First-principles data

Calculations on the F_Se defect in CaGa2Se4 (calcium selenogallate) in I422 (Δμ at the growth limit of lowest defect ΔH_f) with r²SCAN+rVV10 with HSE06 band edges (remark: further charges may be stable) yield an E_form (E_F at midgap) of 1.85 eV.